DFT results

[r²SCAN+rVV10] free-standing wurtzite (P6_3mc) GaN(101̄0) slab with 6 cation layers, 2×1 lateral cell (33 Å²), no adsorbates, 1 substitutional In at Ga sites, dopants in the film centre (remark: not checked against measurements): mean Δ bond vector, doped vs undoped, cation layer 1 from the surface, symmetrized over both faces = 0.02 Å, mean Δ bond vector, doped vs undoped, cation layer 2 from the surface, symmetrized over both faces = 0.03 Å, mean Δ bond vector, doped vs undoped, cation layer 3 from the surface, symmetrized over both faces = 0.07 Å
[HSE06//r²SCAN+rVV10] otherwise bare Y₂O₃(111) slab in the bixbyite structure carrying 1.5 adsorbed HBr per nm², removal of one surface atom as H2O(g), cell area 1.94 nm² (remark: not checked against measurements; an upper bound): energy cost of removal at the easiest site found, with any ligands abstracted from the surface = 3.20 eV
[transition-state theory on r²SCAN+rVV10] amorphous SiO2 with 4.1 F per nm², ligand transfer F* + AlH(CH3)2 → H* + AlF(CH3)2, which hands H to a top Si atom (originally bonded to 3 O and 1 F), 1.45 nm² cell (remark: this method missed its lab check on barriers; a higher saddle may lie on the way; one patch of a glass that a learned potential made; the surface is metastable, as it has a lower form): lg(r/s⁻¹) per free surface site at 150 °C, starting from the gas at a pressure of 1 Torr = 2.7, lg(r/s⁻¹) per free surface site at 250 °C, starting from the gas at a pressure of 1 Torr = 2.3, lg(r/s⁻¹) per free surface site at 350 °C, starting from the gas at a pressure of 1 Torr = 2.0, log10 of the first-order rate constant in s⁻¹ for reaction of the adsorbed reactant at 150 °C = 6.5, log10 of the first-order rate constant in s⁻¹ for reaction of the adsorbed reactant at 250 °C = 7.4, log10 of the first-order rate constant in s⁻¹ for reaction of the adsorbed reactant at 350 °C = 8.1
[DFT-PBEsol] rhombohedral GeTe (germanium telluride) (R3m), polar rhombohedral structure, in biaxial tension in (11-20), equal strains in the plane, free along its normal (remark: not checked against measurements; in r2SCAN an instability sets in before the peak): ideal biaxial strength (first maximum of the true stress) = 5.12 GPa, biaxial engineering strain at peak stress = 14 %
[HSE06 on r²SCAN geometries] amorphous In-Zn-O with In:Zn = 1:2, O atom (bonded to 3 In and 1 Zn; to 3 In without the defect; 2.84 Å from the defect) at an O vacancy with one H 4.2 Å away (charge -1; as H on metal; the missing O was bonded to 2 In and 2 Zn; the metals nearest to the vacant site are In at 1.6 Å, Zn at 2.0 Å, Zn at 2.5 Å, In at 3.1 Å and Zn at 3.3 Å) (remark: such values missed their lab check; a learned potential made the glass; it may ionize in a larger cell; metals trap two of the electrons, and in HSE06 such forms are almost never as stable as charge +1): NQCC C_Q for ¹⁷O = -2.53 MHz
[harmonic transition-state theory on r²SCAN+rVV10//rev-vdW-DF2] reaction TiF4* → TiF3* + F* on Al-terminated γ-TiAl(110) precovered with 8.8 CH3 per nm², A = 1.37 nm² (remark: the same calculation in rev-vdW-DF2 missed its lab check on clean surfaces' barriers; the layer has a lower arrangement that the search missed; the barrier may be too high, as the path starts above the reactants' lowest state; the surface itself rearranges; the layer rearranges into a higher form than its reference, and a lower one may exist; the search may have missed a lower arrangement of the layer; may include a further rebuilding of the surface; the layer is metastable; any barrier to entering the layer is left out; the slab's lower magnetic state isn't used; may be too fast, as any rise to the separated fragments isn't counted): common logarithm of the reaction probability per surface collision from the gas phase at 300 °C, layer blocking not included = 0.0
[DFT-r2SCAN] beta-silicon nitride, carbon substituting for nitrogen next to germanium substituting for silicon, ground-state structure at each charge state q (remark: its two charges lie on unlike sites or axes; not checked against measurements): charge-state transition level (1-/0) referenced to the VBM = 1.50 eV, pressure derivative of the (0/-1) level position above the valence-band maximum = -1 meV/GPa, pressure coefficient of the energy separation from the (0/-1) level up to the CBM = 16 meV/GPa
[r²SCAN+rVV10//rev-vdW-DF2] the reaction O2* → 2 O* on Rh(111) precovered with 1.9 (MeCp) per nm², 1.57 nm² cell (remark: the same calculation in rev-vdW-DF2 missed its lab check on clean surfaces' barriers; any barrier to entering the layer is left out; the slab's lower magnetic state isn't used): apparent activation energy relative to the gas-phase reactant = -1.79 eV
[HSE06 ΔSCF on r²SCAN+rVV10 geometries] fluorinated monoclinic HfO2(001), with 7.6 bridging F per nm², Br atom (bonded to Hf of the surface) of reacted HBr (split into Br (on Hf) and H (on O)), coverage 0.95 per nm² (remark: not checked against measurements; one of several forms of this termination; the surface is metastable, as it has a lower form; other products may be lower): Br 3d5/2 binding energy shift relative to Br bonded to H in gas-phase HBr = -3.42 eV
[r²SCAN ΔSCF on r²SCAN+rVV10 geometries] hydroxylated anatase TiO2(001), with 4.7 terminal OH per nm², surface O atom (bonded to 2 Ti; 1.4 Å below the adsorbate-free surface's top heavy atom) beside intact adsorbed butanal, coverage 0.78 per nm² (remark: the real surface's full reconstruction is left out; at best metastable, as a reacted form is lower; a bond of the surface opens): O 1s core ionization energy (relative to the vacuum level of the surface with no adsorbate, calibrated using one experimental peak) = 535.62 eV, O 1s chemical shift referenced to the substrate's own O 1s line = -0.03 eV, initial-state contribution to the O 1s core-level shift relative to the substrate peak = -0.22 eV, final-state contribution to the O 1s core-level shift relative to the substrate peak = 0.19 eV
[DFT-r2SCAN] zincblende zinc selenide (F4̄3m), nitrogen substituting for selenium next to a selenium vacancy, charge -1, Cs symmetry, local vibrational mode: the highest of 4, mainly a stretch of Zn-N (remark: the structure may be metastable in r2SCAN): proportion of the vibrational mode's kinetic energy localised on the nitrogen of the defect = 0.91, kinetic energy fraction of the mode localized on a Zn neighbor at 1.92 Å from the defect N = 0.07, tilt of the defect N atom's oscillation direction away from ⟨100⟩ = 24 deg
[DFT-HSE06] hexagonal La2O3 (P-3m1), Ni on La's site, charge -1, spin 1, about C3v symmetry, nucleus: La with 7 O at 2.35 to 2.82 Å, 5.38 Å from the atom with the most spin (remark: hardly checked against measurements for such a metal; the isotropic part lacks core polarization): isotropic HFCC for lanthanum-139 = 0.69 MHz, anisotropic HF constant b of ¹³⁹La (defined by A∥ = a + 2b) = 0.37 MHz
[DFT-HSE06] wurtzite gallium nitride, aluminum substituting for gallium next to lithium substituting for gallium, total magnetic moment 2 μB for q = 0 and 1 μB for q = -1 (remark: such values missed their lab check): effective phonon energy ħΩ in charge state 0, along the 0/-1 configuration coordinate = 34 meV, lattice relaxation energy in charge state -1, starting from the relaxed structure of charge state 0 = 0.66 eV, Huang–Rhys factor in charge state -1, starting from the geometry of charge state 0 = 14, effective phonon energy ħΩ in charge state -1, along the 0/-1 configuration coordinate = 42 meV
[DFT-r2SCAN] near-interfacial oxygen vacancy in the Al₂O₃/Al₀.₂₅Ga₀.₇₅N(0001) system, 1.1 Å into the amorphous Al2O3 from interface 1, the Ga face, (0001), of Al0.25Ga0.75N against Al2O3, total charge 0, reaction: the O vacancy + H2 → 2 H on its cations (remark: one path at one site in one model; a doubtful saddle; no saddle lies above both ends; not checked against measurements): activation energy for the reverse reaction, Ea,r = 2.17 eV
[r²SCAN+rVV10] freestanding (011̄2)-oriented α-Al₂O₃ (corundum structure, R3̄c) film 8 cation layers thick, Miller indices for a 4.8 × 4.8 × 13.0 Å cell, 2×2 supercell, unpassivated, 1 La_Al per 97 Å² cell, dopants in the central layers (remark: not checked against measurements): mean Δ bond vector, doped vs undoped, cation layer 1 from the surface, symmetrized over both faces = 0.01 Å, mean Δ bond vector, doped vs undoped, cation layer 2 from the surface, symmetrized over both faces = 0.03 Å, mean Δ bond vector, doped vs undoped, cation layer 3 from the surface, symmetrized over both faces = 0.07 Å, mean Δ bond vector, doped vs undoped, cation layer 4 from the surface, symmetrized over both faces = 0.12 Å
[r²SCAN with half a core hole] amorphous In-Ga-O with In:Ga = 2:1, O atom (neighbours Ga at 1.89 Å (which has 6 O), In at 2.23 Å (6 O), In at 2.26 Å (6 O), In at 2.28 Å (4 O); 3.51 Å from the defect) at an O vacancy (charge 0; the missing O was bonded to 2 In and 2 Ga; nearest metals In at 1.7 Å, Ga at 1.7 Å, In at 2.1 Å, Ga at 2.9 Å and Ga at 3.6 Å), 1 eV smearing, energy calibration from the experimental ZnO peak position (remark: such values missed their lab check; a learned potential made the glass; includes a lasting rearrangement of the glass): oxygen K-edge XAS onset (0.25 Mb cross-section threshold) = 531.36 eV, centre of gravity of the oxygen K-edge X-ray absorption spectrum over 528–548 eV = 538.62 eV, energy of the 1st of 3 peaks in the oxygen K-edge X-ray absorption spectrum = 534.2 eV, hν at the 2nd of 3 O K-edge absorption maxima = 537.6 eV, photon energy at the 3rd of 3 O K-edge absorption maxima = 539.8 eV
[RPBE//r²SCAN+rVV10] Ge(100)-2×1 with the dangling bond of every dimer atom saturated by one H, etch step (*Ge)2(*GeH)GeCl + HCl(g) → (*Ge)(*GeH)GeCl2 + *GeH (HCl breaking the Ge-Ge back bond), in-plane cell area of 1.28 nm² (remark: r2SCAN+rVV10 missed its lab check on barriers): reaction barrier measured from the adsorbed initial state = 1.72 eV, saddle-point energy relative to the separated-reactant asymptote = 1.84 eV, ΔE‡_rev = 1.23 eV, overall Ea (max. rise from any state to a later state) = 1.84 eV
[DFT-HSE06] Pr-doped tetragonal (P42/nmc) Hf₀.₅Zr₀.₅O₂ with Pr on 18.8% of cation sites and compensating vacancies on 4.69% of O sites, zero stress, one Hf₁₃Zr₁₃Pr₆O₆₁ special quasirandom structure (SQS) (remark: not checked against measurements; the tetragonal cell is distorted, and is tetragonal only on average; nearer to cubic than to tetragonal): shortest edge length of the pseudo-cubic unit cell = 5.175 Å, bpc (apc ≤ bpc ≤ cpc) = 5.186 Å, maximum pseudocubic lattice parameter = 5.206 Å
[DFT-PBEsol] t-phase HfO₂ (space group P42/nmc) with 3.12 cation% Ba and 3.12 cation% W, zero stress, one Hf₃₀BaWO₆₄ special quasirandom structure (SQS) (remark: the same calculation in r2SCAN+rVV10 missed its lab check; the tetragonal cell is distorted, and is tetragonal only on average): total energy relative to the ferroelectric orthorhombic phase (Pca21) = 38.9 meV per formula unit
[r²SCAN molecular dynamics] monolayer of MoS2, then modified (S replaced by 2 O: 2.9 per nm²), recoil ejection of MoO from the surface, 9.188 eV recoil of MoO as a whole along the outward surface normal, 1 Mo-S and 3 Mo-O bonds to the surface, Mo 1.53 Å below the highest atom, 1.40 nm² cell, 0 K, single trajectory, departing fragment = kicked atoms plus any ligands still attached, minus any atoms that broke away: F_restore on the departing fragment, t = 14.53 fs = 4.47 eV/Å, F_restore on the departing fragment, t = 29.45 fs = 3.67 eV/Å, F_restore on the departing fragment, t = 46.9 fs = 3.22 eV/Å, F_restore on the departing fragment, t = 67.9 fs = 1.19 eV/Å, F_restore on the departing fragment, t = 91.9 fs = 1.27 eV/Å, F_restore on the departing fragment, t = 118.9 fs = 0.55 eV/Å
[r²SCAN-D4/SMD//B3LYP-D4 with no outer waters] the aqueous equilibrium [GeF2(H2O)] + F⁻ ⇌ [GeF3]⁻ + H2O (remark: the same calculation in ωB97M-V/SMD missed its lab check; the method's mean absolute error on like measurements is 10.1 log units): decadic logarithm of the complexation constant at 25 °C = 20.8
[ωB97M-V/SMD//B3LYP-D4] aqueous cleavage of the Si-P bond of SiH2(OH)-PH2 (a cluster model of phosphorus-doped silicon) by acid hydrolysis with H3O⁺, microsolvated by 3 additional H2O, c(etchant) = 1 mol/L, direct path without an adduct (remark: this method missed its lab check; no saddle was found, so a constrained structure stands in for it; probably too high, as the hydronium must stay beside the bond): Gibbs energy of the second transition state relative to the separated reactants (Si-O forms, Si-P breaks and H transfer, 25 °C) = 63.8 kJ/mol
[HSE06 on r²SCAN geometries] cubic GaSb (gallium antimonide) (F4̄3m), Si_Ga at the Ga core of the 90° Shockley partial dislocation, Burgers vector 1/6⟨112⟩, line along ⟨110⟩, glide plane (111), core structure: glide set, with the double-period reconstruction, one defect per 17.3 Å of line (remark: the same calculation in r2SCAN missed its lab check in Si; includes the potential of a charged line, which depends on the cell; an electronic state is unsure): defect–dislocation binding energy for q = +1, positive for attraction = 0.58 eV
[DFT-PBEsol] polar o-HfO₂ with 6.25% of the cations replaced by In and 1.56% of the O sites left vacant as compensation, (111)-oriented film at -2% epitaxial strain, biaxial, one Hf₃₀In₂O₆₃ special quasirandom structure, uniform switching through the Pbcm phase, oxygen ions passing through the cation planes (remark: the same calculation in r2SCAN+rVV10 missed its lab check; real films switch at far lower fields): intrinsic Ec from the steepest slope of the path (forward) = 22.0 MV/cm, intrinsic coercive field from the maximum slope of the switching path, backward = 19.2 MV/cm
[DFT-HSE06] monoclinic zirconia, magnesium substituting for zirconium next to a hydrogen interstitial defect, charge 0, spin 1/2, about C1 symmetry, nucleus: Zr with 7 O at 2.08 to 2.19 Å, 2.08 Å from the atom with the most spin (remark: this charge is never the stable one; the isotropic part is numerically unsure by about 3 MHz; the isotropic part lacks core polarization): a_iso(⁹¹Zr) = 13.5 MHz
[LDA on r²SCAN+rVV10 geometries] freestanding (110)-oriented rutile GeO₂ (P42/mnm) film 6 cation layers thick, 2×1 lateral cell (36 Å²), no adsorbates, 2 substitutional Y at Ge sites and 1 V_O, dopants in the subsurface cation layer (remark: not checked against measurements): solution energy (taking up bixbyite Y2O3 and giving off rutile GeO2) = 1.221 eV per Y, Δ(E_vac,near − E_vac,far) on doping (faces near to and far from the dopants) = -0.42 eV
[HSE06 on r²SCAN+rVV10 geometries] Pca2₁ Hf₀.₅Zr₀.₅O₂ with an uncompensated oxygen-vacancy concentration of 1.56% of the O sublattice, (001) film, 0% biaxial strain, Hf₁₆Zr₁₆O₆₃ SQS cell, homogeneous polarization switching with polar and spacer layers interchanged: calculated band gap (at the transition state) = 2.3 eV
[DFT-HSE06] cubic indium oxide, rhodium substituting for indium, In site surrounded by 6 O atoms averaging 2.18 Å away, m_tot(q = +2) = 2 μB, m_tot(q = +1) = 1 μB (remark: the carrier changes its orbital on the way; such barriers missed their lab check, and real ones can be far lower): Marcus barrier for electron capture in charge state +2 = 0.63 eV
[rev-vdW-DF2] atomic O on the TiN(100) surface, 1.4 O atoms/nm², most stable site: maximum displacement of the host atoms = 0.65 Å, elastic energy of the host crystal = 1.73 eV
[HSE06 ΔSCF on r²SCAN geometries] rocksalt magnesium oxide, gallium substituting for magnesium next to an oxygen vacancy, charge -1, atom: Mg with 5 O at 2.10 to 2.14 Å, 2.1 Å from the defect (remark: such values missed their lab check, which had only other elements; the frozen core may make Mg's shifts 10 to 20% too large; less sure, as charge may have moved towards the hole): Mg 2p core-level shift relative to the perfect crystal = -1.20 eV
[DFT-HSE06] 3C-silicon carbide (F4̄3m), boron substituting for carbon next to boron substituting for silicon, 3C polytype, charge -1, spin 1/2, about C3v symmetry, nucleus: Si with 4 C at 1.88 to 1.89 Å, 4.79 Å from the atom with the most spin, mean of 3 alike (remark: the isotropic part lacks core polarization): ²⁹Si isotropic hyperfine coupling constant = -1.29 MHz, axial spin-dipolar term b of the ²⁹Si A-tensor (A∥ = a_iso + 2b) = -0.57 MHz
[r²SCAN ΔSCF on HSE06 geometries] non-crystalline HfO₂ layer over a non-crystalline In₂O₃ underlayer, O atom (bonded to 1 H at 0.96 Å and 2 In at 2.17 to 2.27 Å; bonded to the added H; 2.7 Å into the amorphous In2O3 from the interface) at an In vacancy with added 3 H (charge +6; 3.0 Å into the amorphous In2O3 from the interface) in a stack (remark: atoms' shifts narrowly missed their lab check; one small model of the interface; includes a wider rearrangement of the stack; an unsure alignment): ΔEB(O 1s) relative to the same atom in the defect-free system = 2.57 eV